DFT results

Calculations on a (100)-oriented surface of LaRhPdSbAs in #129 (8.9 Å thick layer) with HSE06 hybrid DFT yield an electronic density of states near the Fermi level (within about 0.2 eV) of 0.421 states/eV per atom.
With r2SCAN meta-GGA, we obtain for FePdNi in #107 an electronic density of states near the Fermi level (within about 0.2 eV) of 0.637 states/eV per atom, a mean carrier speed at the Fermi energy of 4.749 10⁵ m/s, a spin polarization P close to the Fermi level of -54.75 % and a largest atomic spin magnetic moment of 3.082 μ_B.
With DFT-LDA, we obtain for a (010)-oriented surface of Ag3SeF2 in #71 (7.7 Å thick layer) an electronic density of states near the Fermi level (within about 0.2 eV) of 0.268 states/eV per atom.
Calculations on HfOsAs in P-62m with HSE06 hybrid DFT yield an electronic density of states near the Fermi level (within about 0.2 eV) of 0.452 states/eV per atom.
With r2SCAN meta-GGA, we obtain for LaZn2In in #51 an electronic density of states near the Fermi level (within about 0.2 eV) of 0.367 states/eV per atom.
With PBEsol+SOC, we obtain for a thin (001)-oriented layer of BaSr (with a thickness of about 10 Å) an electronic density of states near the Fermi level (within about 0.2 eV) of 1.463 states/eV per atom.
Calculations on a (010)-oriented surface of PtAu5 in #65 (11.9 Å thick layer) with HSE06 hybrid DFT (remark: doubtful: the k-mesh, or the interpolation on it, may be too coarse) yield an electronic density of states near the Fermi level (within about 0.2 eV) of 0.273 states/eV per atom.
With DFT (PBEsol), we obtain for a (101)-oriented surface of Ga2SnBi2 in #139 (7.5 Å thick layer) (remark: doubtful) an electronic density of states near the Fermi level (within about 0.2 eV) of 0.462 states/eV per atom.
Calculations on a (110)-oriented surface of CsCl-type GdCu (7.3 Å thick layer) with HSE06 hybrid DFT yield an electronic density of states near the Fermi level (within about 0.2 eV) of 0.724 states/eV per atom, a spin polarization P close to the Fermi level of 9.95 % and a largest atomic spin magnetic moment of 7.455 μ_B.
Calculations on Au5Al in #189 with r2SCAN-L (remark: doubtful: the k-mesh, or the interpolation on it, may be too coarse) yield an electronic density of states near the Fermi level (within about 0.2 eV) of 0.294 states/eV per atom.
With HSE06 hybrid DFT, we obtain for a (100)-oriented surface of TiVO4 in #51 (7.6 Å thick layer) an electronic density of states near the Fermi level (within about 0.2 eV) of 0.078 states/eV per atom and a spin polarization P close to the Fermi level of 100 %.
Calculations on a thin (100)-oriented layer of Y2RhNiAl (thickness t ≈ 8 Å (ordered-cell indices), Zn substitution at the outermost Al sites) with r2SCAN meta-GGA yield an electronic density of states near the Fermi level (within about 0.2 eV) of 0.714 states/eV per atom.
Calculations on a (11-20)-oriented surface of LaInAl in #187 (4.8 Å thick layer) with AM05 yield an electronic density of states near the Fermi level (within about 0.2 eV) of 1.194 states/eV per atom.
Calculations on a (110)-oriented surface of Ta5W4Cu in #123 (4.5 Å thick layer) with r2SCAN+SOC yield an electronic density of states near the Fermi level (within about 0.2 eV) of 1.087 states/eV per atom.
With r2SCAN+SOC, we obtain for a (100)-oriented surface of Nb6VPd in #139 (6.9 Å thick layer) an electronic density of states near the Fermi level (within about 0.2 eV) of 1.166 states/eV per atom.
With DFT-LDA, we obtain for a (001)-oriented surface of Hf2Zn3 in #63 (8.4 Å thick layer) an electronic density of states near the Fermi level (within about 0.2 eV) of 1.116 states/eV per atom.
Calculations on AgCu9 in #123 with DFT (PBEsol) yield an electronic density of states near the Fermi level (within about 0.2 eV) of 0.296 states/eV per atom.
Calculations on a (110)-oriented surface of ScPt5Zn4 in #123 (6.1 Å thick layer) with r2SCAN+SOC (remark: doubtful) yield an electronic density of states near the Fermi level (within about 0.2 eV) of 0.380 states/eV per atom.
With DFT (PBEsol), we obtain for a (100)-oriented surface of HfZrAg in #107 (8.0 Å thick layer) an electronic density of states near the Fermi level (within about 0.2 eV) of 1.041 states/eV per atom.
With HSE12s, we obtain for a (11-20)-oriented surface of TaNiSi in #166 (7.7 Å thick layer) an electronic density of states near the Fermi level (within about 0.2 eV) of 0.504 states/eV per atom.
With r2SCAN meta-GGA, we obtain for NbPt3Al2 in #123 an electronic density of states near the Fermi level (within about 0.2 eV) of 0.470 states/eV per atom.
With r2SCAN+rVV10, we obtain for a (110)-oriented surface of Ta4MoCr in #123 (6.7 Å thick layer) an electronic density of states near the Fermi level (within about 0.2 eV) of 1.100 states/eV per atom.
With HISS, we obtain for a thin (10-10)-oriented layer of RuCoCu (thickness ≈ 9 Å, Pt substituted for the outermost Cu) an electronic density of states near the Fermi level (within about 0.2 eV) of 0.329 states/eV per atom, a spin polarization P close to the Fermi level of -10.08 % and a largest atomic spin magnetic moment of 2.349 μ_B.
Calculations on a (11-20)-oriented surface of PdSn in #194 (4.1 Å thick layer) with r2SCAN+SOC (remark: doubtful) yield an electronic density of states near the Fermi level (within about 0.2 eV) of 0.605 states/eV per atom.
Calculations on a thin (11-20)-oriented layer of LaIrAs2 (thickness t ≈ 10 Å (ordered-cell indices), Y substitution at the outermost La sites) with DFT (PBEsol) yield an electronic density of states near the Fermi level (within about 0.2 eV) of 0.485 states/eV per atom.
Calculations on the (100) surface of La3Cu in Imm2 (7.2 Å film) with HSE06 hybrid DFT yield an electronic density of states near the Fermi level (within about 0.2 eV) of 0.781 states/eV per atom.
With HSE06 hybrid DFT, we obtain for the (001) surface of MnGa12 in Im-3 (3.7 Å film) an electronic density of states near the Fermi level (within about 0.2 eV) of 0.382 states/eV per atom, a spin polarization P close to the Fermi level of -5.84 % and a largest atomic spin magnetic moment of 4.176 μ_B.
With HSE06 hybrid DFT, we obtain for a (010)-oriented surface of RuCo5Al6 in #65 (6.0 Å thick layer) an electronic density of states near the Fermi level (within about 0.2 eV) of 0.375 states/eV per atom.
With DFT (PBEsol), we obtain for a thin (101)-oriented layer of TaCu5 (thickness ≈ 10 Å, indexed as {301} in the underlying tetragonal cell, Rh substituted for the outermost Cu) an electronic density of states near the Fermi level (within about 0.2 eV) of 0.719 states/eV per atom.
Calculations on a (11-20)-oriented surface of RuIr in #187 (4.1 Å thick layer) with rev-vdW-DF2 yield an electronic density of states near the Fermi level (within about 0.2 eV) of 1.742 states/eV per atom.
With r2SCAN meta-GGA, we obtain for V5Ir in #65 an electronic density of states near the Fermi level (within about 0.2 eV) of 0.732 states/eV per atom.
Calculations on a (110) film of CaSc4Pd5 (about 9 Å thick (on the ordered crystal's own axes)) with r2SCAN meta-GGA yield an electronic density of states near the Fermi level (within about 0.2 eV) of 0.592 states/eV per atom.